Relaxed structures from a DFT study of interstitial Ag at the Cd core of the Frank partial of interstitial type in CdTe (F-43m)

They can include metastable forms and reference structures, such as a clean host or a free molecule. Learned potentials proposed many of the starting structures, and made any amorphous part.

The host after the guest has left (312 Cd and 312 Te atoms), relaxed in r2SCAN:
624
Lattice="24.1519 -24.6526 0.0031 23.9229 24.6526 -0.1369 0 0 18.5481" pbc="T T T"
Cd 36.137 -7.941 -0.065
Te 28.106 -4.249 -0.051
Cd 30.849 -3.413 -0.054
Te 25.315 3.316 -0.058
Te 33.593 3.37 -0.083
Cd 28.043 4.231 -0.062
Te 19.869 7.146 -0.064
Te 28.052 7.088 -0.086
Cd 22.594 8.018 -0.076
Cd 30.733 8.099 -0.106
Cd 38.498 9.294 -0.124
Te 22.678 10.87 -0.09
Te 30.77 10.973 -0.115
Te 14.64 11.659 -0.06
Cd 25.374 11.794 -0.101
Cd 17.418 12.205 -0.076
Te 17.389 15.036 -0.09
Cd 28.082 15.624 -0.121
Te 28.081 18.462 -0.132
Te 27.939 -15.617 -0.028
Cd 30.627 -14.765 -0.025
Te 14.687 -12.518 0.016
Te 30.636 -11.948 -0.033
Te 22.642 -11.819 -0.027
Cd 17.252 -11.258 -0.007
Cd 33.404 -11.346 -0.037
Cd 25.31 -10.844 -0.035
Te 9.511 -9.502 0.002
Te 33.359 -8.494 -0.045
Te 17.357 -8.41 -0.006
Cd 12.054 -8.177 0.024
Te 25.341 -8.004 -0.039
Cd 19.93 -7.162 -0.025
Cd 28.043 -7.099 -0.047
Cd 6.769 -5.11 0.019
Cd 38.922 -4.792 -0.041
Te 19.959 -4.3 -0.024
Cd 22.632 -3.303 -0.035
Te 6.725 -2.29 0.001
Te 38.965 -1.998 -0.003
Te 22.615 -0.445 -0.039
Cd 17.051 0.315 -0.031
Cd 25.336 0.463 -0.03
Cd 33.625 0.463 -0.037
Te 17.021 3.332 0.017
Cd 19.748 4.261 -0.039
Te 11.866 8.567 0.021
Cd 14.704 8.788 -0.037
Te 12.225 -5.348 0.054
Cd 11.833 5.81 0.298
Cd 37.024 -0.06 0.948
Te 8.1 1.55 2.011
Cd 13.67 -1.039 2.094
Te 40.854 1.457 2.141
Cd 45.543 2.404 2.134
Te 40.264 -5.803 2.235
Cd 43.022 -5.152 2.201
Te 16.003 -4.681 2.238
Te 43.195 -2.353 2.17
Cd 40.592 -1.333 2.209
Cd 8.069 -1.248 2.23
Te 34.62 -1.042 2.25
Cd 38.126 2.082 2.241
Cd 5.397 2.388 2.181
Te 29.467 3.294 2.245
Te 12.868 4.115 2.233
Cd 32.164 4.283 2.248
Te 37.477 4.745 2.19
Cd 40.103 5.835 2.169
Te 23.965 7.083 2.243
Te 32.113 7.185 2.218
Cd 26.673 8.016 2.23
Cd 34.558 8.702 2.203
Te 26.733 10.867 2.216
Te 18.646 11.086 2.242
Te 34.686 11.547 2.198
Cd 21.377 11.87 2.232
Cd 29.402 11.885 2.203
Te 21.414 14.706 2.216
Te 29.459 14.74 2.195
Cd 24.108 15.599 2.206
Cd 32.047 15.949 2.187
Cd 16.087 16.035 2.236
Te 24.116 18.431 2.187
Cd 26.768 19.411 2.189
Cd 24.153 23.227 2.175
Te 24.256 -23.257 2.272
Te 21.4 -19.437 2.294
Cd 24.025 -18.428 2.293
Te 16.053 -16.012 2.321
Te 31.934 -15.753 2.282
Te 23.971 -15.601 2.293
Cd 18.651 -14.872 2.308
Cd 26.625 -14.643 2.286
Te 34.693 -12.35 2.306
Te 18.669 -12.044 2.308
Cd 13.292 -11.752 2.342
Te 26.626 -11.814 2.287
Cd 29.326 -10.956 2.284
Cd 21.28 -10.912 2.293
Te 37.428 -9.038 2.256
Te 21.315 -8.066 2.29
Te 29.333 -8.122 2.277
Cd 15.941 -7.54 2.282
Cd 32.08 -7.414 2.274
Cd 23.984 -7.071 2.282
Te 8.228 -5.872 2.31
Te 32.082 -4.55 2.267
Te 24.031 -4.221 2.274
Cd 34.873 -3.995 2.253
Cd 18.555 -3.394 2.296
Cd 26.736 -3.304 2.27
Te 2.866 -2.407 2.327
Te 18.503 -0.506 2.292
Te 26.792 -0.451 2.261
Cd 29.543 0.424 2.262
Cd 21.204 0.478 2.273
Te 21.168 3.341 2.277
Cd 23.908 4.231 2.262
Cd 15.654 4.599 2.258
Te 5.062 5.2 2.272
Cd 7.706 6.092 2.278
Te 15.844 7.518 2.269
Cd 18.597 8.228 2.255
Cd 13.346 12.75 2.259
Te 13.427 -8.912 2.366
Cd 10.802 -4.611 2.368
Cd 10.546 9.48 2.373
Te 10.881 -1.771 2.467
Cd 37.163 0.198 4
Cd 11.787 5.475 4.442
Cd 38.935 -4.762 4.519
Te 39.037 -1.975 4.455
Cd 44.442 -1.417 4.503
Te 4.04 1.435 4.487
Te 44.466 1.389 4.516
Cd 8.984 2.356 4.544
Te 33.621 3.335 4.547
Te 41.446 5.113 4.521
Te 28.051 7.085 4.546
Te 35.966 7.951 4.516
Cd 30.725 8.106 4.533
Cd 38.504 9.277 4.503
Te 22.684 10.869 4.549
Te 30.766 10.98 4.526
Cd 25.381 11.798 4.536
Cd 33.293 12.334 4.518
Te 25.434 14.641 4.523
Te 17.377 14.997 4.549
Cd 28.099 15.634 4.515
Cd 20.123 15.703 4.537
Te 20.146 18.52 4.525
Te 28.116 18.475 4.498
Cd 22.831 19.407 4.514
Te 22.913 22.232 4.499
Cd 25.542 -22.243 4.552
Te 25.313 -19.419 4.607
Cd 20.129 -18.5 4.636
Cd 27.948 -18.449 4.596
Te 20.035 -15.69 4.632
Te 27.932 -15.628 4.599
Cd 30.616 -14.772 4.583
Cd 22.662 -14.643 4.618
Te 14.704 -12.531 4.646
Te 30.632 -11.954 4.6
Te 22.641 -11.812 4.617
Cd 33.394 -11.318 4.623
Cd 17.253 -11.231 4.618
Cd 25.309 -10.843 4.609
Te 33.361 -8.48 4.596
Te 17.341 -8.382 4.6
Te 25.336 -8.003 4.604
Cd 36.148 -7.942 4.584
Cd 19.93 -7.173 4.609
Cd 28.039 -7.101 4.599
Cd 6.807 -5.086 4.611
Te 36.099 -5.072 4.603
Te 19.972 -4.31 4.594
Te 28.099 -4.251 4.591
Cd 14.688 -3.94 4.631
Cd 30.839 -3.406 4.585
Cd 22.643 -3.301 4.588
Te 6.854 -2.254 4.578
Cd 4.17 -1.384 4.619
Te 30.928 -0.524 4.596
Te 22.638 -0.444 4.575
Cd 17.101 0.415 4.616
Cd 25.363 0.461 4.568
Cd 41.849 2.334 4.601
Te 25.326 3.315 4.573
Te 16.974 3.373 4.577
Cd 28.054 4.226 4.56
Cd 19.728 4.263 4.584
Cd 35.954 5.083 4.555
Te 8.982 5.162 4.602
Te 19.867 7.146 4.576
Cd 22.595 8.017 4.562
Te 11.847 8.319 4.624
Cd 14.652 8.747 4.573
Te 14.601 11.613 4.58
Cd 17.383 12.164 4.56
Te 9.501 -9.479 4.658
Cd 12.028 -8.121 4.684
Te 14.59 -1.08 4.681
Cd 33.715 0.393 4.674
Te 12.137 -5.285 4.758
Te 11.728 1.758 4.939
Cd 11.56 -1.103 5.092
Cd 37.556 1.802 6.187
Te 40.241 -5.802 6.824
Cd 42.992 -5.138 6.835
Te 43.123 -2.334 6.806
Cd 40.518 -1.314 6.753
Te 7.694 1.393 6.811
Te 40.425 1.469 6.813
Cd 45.668 2.4 6.836
Cd 32.163 4.273 6.849
Cd 39.996 5.789 6.834
Te 32.109 7.177 6.849
Cd 34.553 8.696 6.83
Te 34.684 11.539 6.836
Cd 29.4 11.885 6.847
Te 29.452 14.739 6.84
Cd 24.111 15.598 6.842
Cd 32.032 15.96 6.843
Te 24.135 18.431 6.83
Cd 26.792 19.412 6.817
Cd 24.184 23.239 6.802
Te 24.373 -23.242 6.924
Te 29.215 -19.406 6.929
Cd 24.042 -18.427 6.932
Te 31.915 -15.714 6.915
Te 23.981 -15.602 6.936
Cd 18.612 -14.884 6.941
Cd 26.639 -14.654 6.926
Te 34.696 -12.398 6.919
Te 18.648 -12.049 6.94
Te 26.625 -11.824 6.926
Cd 29.323 -10.97 6.92
Cd 21.262 -10.922 6.936
Te 37.423 -9.052 6.904
Te 21.301 -8.074 6.931
Te 29.328 -8.135 6.916
Cd 15.97 -7.606 6.948
Cd 32.073 -7.419 6.913
Cd 23.97 -7.077 6.921
Te 16.089 -4.753 6.931
Te 32.064 -4.56 6.904
Te 24.01 -4.227 6.914
Cd 18.601 -3.38 6.911
Cd 26.717 -3.314 6.906
Te 2.9 -2.402 6.928
Te 18.545 -0.5 6.908
Te 26.743 -0.46 6.9
Cd 29.478 0.423 6.882
Cd 21.232 0.483 6.886
Cd 5.085 2.436 6.892
Te 21.159 3.345 6.9
Te 29.458 3.293 6.877
Cd 23.899 4.231 6.884
Te 37.44 4.555 6.872
Cd 7.721 6.147 6.91
Te 23.968 7.083 6.878
Te 15.821 7.505 6.907
Cd 26.676 8.016 6.863
Cd 18.593 8.224 6.894
Cd 10.546 9.411 6.915
Te 26.732 10.866 6.856
Te 18.639 11.081 6.882
Cd 21.374 11.864 6.866
Cd 13.341 12.74 6.903
Te 21.417 14.702 6.854
Cd 16.08 16.034 6.857
Te 21.427 -19.447 6.957
Te 16.02 -16.047 6.964
Cd 13.295 -11.775 6.961
Te 13.438 -8.939 6.978
Te 8.167 -5.861 6.966
Cd 34.845 -3.972 6.955
Cd 8.088 -1.421 6.967
Te 34.663 -1.048 7.038
Cd 15.917 4.552 6.967
Cd 10.695 -4.53 7.094
Te 12.99 4.732 7.097
Te 10.764 -1.76 7.61
Te 12.04 2.145 7.644
Cd 36.976 -0.031 8.37
Te 14.539 -0.913 8.819
Cd 9.246 2.519 8.807
Te 38.967 -2.043 9.005
Cd 38.915 -4.833 9.131
Cd 44.427 -1.415 9.12
Te 44.359 1.393 9.112
Te 41.423 5.081 9.15
Cd 38.49 9.286 9.142
Cd 22.833 19.423 9.14
Te 22.905 22.25 9.117
Te 30.632 -11.953 9.243
Cd 33.401 -11.356 9.24
Cd 25.301 -10.855 9.245
Te 33.352 -8.505 9.228
Te 25.328 -8.016 9.24
Cd 36.131 -7.966 9.231
Cd 28.03 -7.117 9.236
Te 19.953 -4.305 9.249
Te 28.076 -4.268 9.228
Cd 14.662 -3.76 9.159
Cd 30.817 -3.442 9.223
Cd 22.626 -3.309 9.234
Te 22.597 -0.451 9.22
Cd 17.054 0.315 9.237
Cd 33.45 0.412 9.182
Cd 25.312 0.463 9.202
Cd 41.707 2.279 9.161
Te 25.307 3.315 9.203
Te 33.555 3.333 9.189
Cd 28.033 4.231 9.182
Cd 19.749 4.26 9.232
Cd 35.897 5.098 9.179
Te 9.069 5.26 9.216
Te 19.869 7.145 9.212
Te 28.049 7.088 9.182
Te 35.954 7.945 9.152
Cd 22.595 8.015 9.196
Cd 30.73 8.098 9.172
Cd 14.704 8.784 9.239
Te 22.677 10.868 9.188
Te 30.768 10.972 9.164
Te 14.641 11.654 9.219
Cd 25.373 11.792 9.174
Cd 17.418 12.206 9.203
Cd 33.305 12.307 9.171
Te 25.419 14.635 9.167
Te 17.387 15.037 9.183
Cd 28.082 15.624 9.158
Cd 20.137 15.725 9.169
Te 20.144 18.544 9.15
Te 28.082 18.462 9.153
Cd 25.496 -22.225 9.298
Te 25.309 -19.404 9.263
Cd 20.103 -18.511 9.272
Cd 27.944 -18.436 9.253
Te 20.012 -15.701 9.261
Te 27.938 -15.618 9.252
Cd 30.626 -14.769 9.253
Cd 22.643 -14.659 9.251
Te 14.683 -12.526 9.293
Te 22.633 -11.826 9.251
Cd 17.249 -11.263 9.269
Te 9.51 -9.502 9.29
Te 17.354 -8.416 9.269
Cd 12.053 -8.176 9.307
Cd 19.926 -7.167 9.251
Te 12.225 -5.347 9.331
Cd 6.77 -5.11 9.299
Te 36.081 -5.094 9.265
Te 6.727 -2.29 9.287
Cd 4.065 -1.396 9.287
Te 30.771 -0.555 9.268
Te 3.972 1.424 9.257
Te 17.021 3.331 9.288
Te 11.866 8.562 9.297
Cd 11.834 5.805 9.57
Cd 37.72 1.913 10.08
Cd 40.48 -1.302 11.227
Te 8.126 1.551 11.289
Te 43.081 -2.322 11.422
Cd 13.68 -1.042 11.368
Te 40.275 1.446 11.416
Cd 39.909 5.718 11.434
Te 37.436 -9.041 11.544
Cd 32.117 -7.361 11.538
Te 40.227 -5.775 11.476
Cd 42.985 -5.134 11.463
Te 16.001 -4.691 11.511
Te 32.129 -4.491 11.54
Cd 34.886 -3.755 11.531
Cd 26.703 -3.331 11.545
Cd 8.081 -1.247 11.508
Te 26.665 -0.477 11.538
Cd 21.197 0.475 11.539
Cd 29.359 0.451 11.54
Cd 5.431 2.397 11.46
Cd 45.502 2.391 11.467
Te 21.166 3.337 11.548
Te 29.413 3.306 11.515
Te 12.872 4.117 11.51
Cd 23.906 4.226 11.53
Cd 32.121 4.27 11.502
Te 37.385 4.387 11.455
Cd 15.659 4.598 11.533
Te 5.078 5.206 11.549
Te 23.964 7.078 11.515
Te 32.105 7.171 11.491
Te 15.848 7.518 11.545
Cd 26.671 8.012 11.501
Cd 18.6 8.233 11.531
Cd 34.584 8.644 11.512
Te 26.731 10.863 11.491
Te 18.646 11.093 11.523
Te 34.695 11.498 11.489
Cd 21.378 11.876 11.507
Cd 29.399 11.882 11.481
Cd 13.351 12.746 11.54
Te 21.409 14.714 11.494
Te 29.459 14.737 11.472
Cd 24.103 15.607 11.484
Cd 32.043 15.952 11.47
Cd 16.091 16.057 11.502
Te 24.104 18.44 11.473
Cd 26.76 19.414 11.468
Cd 24.118 23.228 11.466
Te 24.218 -23.253 11.578
Te 21.404 -19.444 11.595
Cd 24.025 -18.42 11.581
Te 15.995 -16.106 11.587
Te 31.941 -15.746 11.56
Te 23.969 -15.595 11.574
Cd 18.586 -14.927 11.581
Cd 26.625 -14.635 11.564
Te 34.697 -12.342 11.584
Te 18.645 -12.089 11.583
Cd 13.288 -11.771 11.621
Te 26.638 -11.805 11.564
Cd 21.253 -10.942 11.569
Cd 29.338 -10.934 11.558
Te 13.426 -8.929 11.643
Te 21.296 -8.092 11.566
Te 29.365 -8.098 11.552
Cd 15.938 -7.55 11.558
Cd 23.963 -7.095 11.56
Te 8.231 -5.87 11.589
Cd 10.806 -4.611 11.646
Te 24 -4.245 11.55
Cd 18.551 -3.4 11.569
Te 2.835 -2.402 11.612
Te 34.955 -0.821 11.589
Te 18.497 -0.511 11.563
Cd 7.72 6.099 11.553
Cd 10.552 9.486 11.648
Te 10.891 -1.772 11.746
Cd 11.797 5.483 13.719
Cd 25.573 -22.23 13.811
Te 36.111 -4.997 13.843
Cd 38.945 -4.784 13.811
Te 6.852 -2.25 13.849
Te 39.293 -1.988 13.773
Cd 44.324 -1.389 13.771
Cd 36.723 -1.095 13.816
Te 30.708 -0.577 13.847
Cd 33.404 0.26 13.816
Te 4.06 1.439 13.754
Te 44.207 1.415 13.76
Cd 41.527 2.301 13.787
Cd 9.009 2.362 13.82
Te 33.488 3.249 13.812
Cd 28.029 4.236 13.844
Cd 35.863 4.867 13.806
Te 41.351 5.096 13.778
Te 19.87 7.145 13.85
Te 28.043 7.091 13.823
Te 36 7.769 13.785
Cd 22.598 8.014 13.837
Cd 30.724 8.097 13.808
Cd 14.661 8.75 13.848
Cd 38.484 9.23 13.775
Te 22.685 10.867 13.821
Te 30.764 10.973 13.8
Cd 25.38 11.796 13.81
Cd 17.386 12.189 13.836
Cd 33.293 12.323 13.79
Te 25.432 14.64 13.795
Te 17.368 15.026 13.829
Cd 28.096 15.634 13.789
Cd 20.116 15.725 13.809
Te 20.112 18.547 13.793
Te 28.116 18.475 13.77
Cd 22.8 19.43 13.786
Te 22.809 22.261 13.768
Te 25.338 -19.408 13.878
Cd 20.053 -18.531 13.899
Cd 27.97 -18.431 13.869
Te 19.995 -15.717 13.902
Te 27.945 -15.611 13.873
Cd 22.625 -14.664 13.891
Cd 30.628 -14.748 13.857
Te 14.697 -12.574 13.918
Te 30.648 -11.928 13.874
Te 22.626 -11.831 13.891
Cd 17.241 -11.255 13.892
Cd 33.408 -11.282 13.896
Cd 25.295 -10.862 13.883
Te 9.502 -9.491 13.931
Te 17.332 -8.404 13.875
Te 33.38 -8.436 13.87
Te 25.326 -8.022 13.878
Cd 36.161 -7.902 13.851
Cd 19.918 -7.188 13.885
Cd 28.029 -7.129 13.872
Cd 6.805 -5.081 13.885
Te 19.958 -4.324 13.87
Te 28.064 -4.281 13.866
Cd 14.691 -3.947 13.906
Cd 30.799 -3.455 13.855
Cd 22.627 -3.314 13.868
Cd 4.169 -1.381 13.888
Te 22.596 -0.457 13.858
Cd 17.107 0.415 13.893
Cd 25.305 0.462 13.867
Te 25.306 3.314 13.854
Te 16.977 3.372 13.852
Cd 19.732 4.26 13.86
Te 8.993 5.167 13.878
Te 11.854 8.327 13.9
Te 14.609 11.617 13.858
Cd 12.028 -8.129 13.958
Te 12.14 -5.294 14.033
Te 14.599 -1.086 13.955
Te 11.75 1.762 14.223
Cd 11.574 -1.098 14.37
Te 34.946 -0.821 16.038
Cd 45.632 2.391 15.98
Cd 24.16 23.24 16.041
Te 24.342 -23.239 16.141
Cd 42.973 -5.135 16.123
Te 43.075 -2.323 16.119
Te 7.709 1.394 16.08
Te 40.178 1.455 16.1
Cd 32.141 4.266 16.136
Te 37.382 4.327 16.121
Cd 39.868 5.723 16.1
Te 32.11 7.168 16.122
Cd 26.674 8.015 16.145
Cd 34.582 8.647 16.056
Te 26.73 10.865 16.13
Te 34.695 11.497 16.089
Cd 21.376 11.869 16.136
Cd 29.398 11.883 16.118
Te 21.414 14.707 16.118
Te 29.451 14.737 16.11
Cd 24.109 15.605 16.109
Cd 32.028 15.964 16.108
Cd 16.083 16.066 16.149
Te 24.126 18.438 16.085
Cd 26.785 19.415 16.083
Te 21.425 -19.45 16.187
Te 29.227 -19.399 16.202
Cd 24.039 -18.42 16.188
Te 15.986 -16.099 16.241
Te 31.923 -15.704 16.187
Te 23.983 -15.596 16.199
Cd 18.577 -14.916 16.217
Cd 26.643 -14.641 16.196
Te 34.701 -12.382 16.189
Te 18.636 -12.075 16.214
Cd 13.295 -11.791 16.227
Te 26.642 -11.809 16.197
Cd 21.249 -10.937 16.209
Cd 29.341 -10.939 16.195
Te 13.439 -8.953 16.249
Te 37.428 -9.034 16.164
Te 21.295 -8.086 16.205
Te 29.369 -8.1 16.189
Cd 15.967 -7.613 16.221
Cd 32.117 -7.351 16.196
Cd 23.963 -7.085 16.194
Te 8.169 -5.859 16.235
Te 40.215 -5.764 16.156
Te 16.088 -4.759 16.208
Te 32.133 -4.484 16.171
Te 24.003 -4.235 16.19
Cd 34.893 -3.758 16.157
Cd 18.598 -3.383 16.189
Cd 26.71 -3.321 16.187
Te 2.878 -2.398 16.182
Cd 8.094 -1.421 16.235
Te 18.542 -0.503 16.191
Te 26.704 -0.466 16.186
Cd 29.418 0.441 16.195
Cd 21.227 0.482 16.183
Cd 5.105 2.445 16.158
Te 21.159 3.344 16.18
Te 29.433 3.302 16.161
Cd 23.899 4.231 16.173
Cd 15.92 4.554 16.243
Cd 7.733 6.156 16.184
Te 23.967 7.082 16.156
Te 15.825 7.507 16.182
Cd 18.596 8.229 16.166
Cd 10.553 9.426 16.187
Te 18.641 11.087 16.151
Cd 13.345 12.753 16.172
Cd 40.489 -1.278 16.307
Cd 10.697 -4.531 16.365
Te 12.995 4.739 16.375
Te 10.767 -1.762 16.882
Te 12.047 2.153 16.929
Cd 37.534 1.751 17.474
Te 14.537 -0.912 18.095
Cd 9.245 2.52 18.088
Cd 41.793 2.315 18.196
Te 44.428 1.398 18.31
Te 36.084 -5.066 18.448
Cd 14.661 -3.759 18.433
Cd 44.459 -1.408 18.394
Te 30.904 -0.525 18.447
Cd 35.94 5.125 18.382
Te 41.433 5.099 18.359
Te 35.957 7.969 18.419
Cd 33.307 12.307 18.408
Te 25.419 14.636 18.432
Cd 20.14 15.719 18.441
Te 20.152 18.536 18.416
Cd 22.839 19.42 18.408
Te 22.93 22.246 18.378
Cd 25.482 -22.228 18.516
Te 25.303 -19.405 18.517
Cd 20.117 -18.504 18.504
Cd 27.938 -18.436 18.52
Te 20.023 -15.694 18.523
Cd 22.653 -14.651 18.517
Cd 4.063 -1.396 18.536
Te 3.963 1.424 18.503
Te 9.068 5.261 18.494
